Nb₂CrMn (P4/mmm)
functional: PBEsol
density of states within about 0.4 eV of the Fermi energy: 0.720 states/eV per atom